Within DFT (r2SCAN), YK3As2O6 (P-3m1) is found to have a field gradient Vzz (O) of 9.25 ×10²¹ V/m², a field gradient's asymmetry (O) of 0.10, a quadrupole coupling size (O) of 5.73 MHz and a highest NQR line (O) of 1.71 MHz.
Within r2SCAN shifted to the HSE06 gap, BiAgY2O6 (R3) is found to have a refractive index at long wavelengths of 2.11, an electronic permittivity of 4.44, a refractive index at 589 nm of 2.25, a birefringence at long wavelengths of 0.034, a birefringence at 589 nm of 0.056 and an onset of direct absorption at 1 per μm of 2.26 eV.
Within DFT (r2SCAN), Bi4NiS7 (C2/m) is found to have an electron density of states mass of 4.3 m_e, an effective density of conduction states at 300 K of 2.2e+20 per cm³, a distance to the next conduction band of its spin of 0.15 eV, a hole mass of 1.5 m_e, a hole density of states mass of 2.1 m_e and an effective density of valence states at 300 K of 7.8e+19 per cm³.
Within r2SCAN+U, FeBa2TeO6 (C2/m) is found to have a sizes of spin moments (with spin-orbit coupling, Fe) of 3.39 μB.
Pd2CuZn8 (P-1) was studied in DFT (r2SCAN), where its absorption of a small sphere in water (400 to 700 nm) equals 18 μm²/μm³ and its absorption of a small sphere in water (700 to 1350 nm) equals 2.8 μm²/μm³.
Within DFT (r2SCAN), Ga8PtPd2 (C2/m) is found to have a mean Bader basin volume (Pd) of 18.7 Å³, a mean Bader basin volume (Pt) of 22.7 Å³ and a mean Bader basin volume (Ga) of 15.1 Å³.
Within DFT (r2SCAN), TiHfCAs (P-3m1) is found to have an absorption of a small sphere in water (400 to 700 nm) of 12 μm²/μm³ and an absorption of a small sphere in water (700 to 1350 nm) of 7.1 μm²/μm³.
Within r2SCAN+rVV10, MoWTe2Se2 (P-3m1) is found to have a mean Bader charge (W) of 1.20 e, a mean Bader charge (Mo) of 0.63 e, a mean Bader charge (Te) of -0.31 e and a mean Bader charge (Se) of -0.61 e.